LaPdAg$_2$In$_4$ (R$\bar{3}$m) | r²SCAN | volume 22.5 Å³ per atom
VFe$_2$Ir$_5$ (Fmm2) | r²SCAN | volume 13.6 Å³ per atom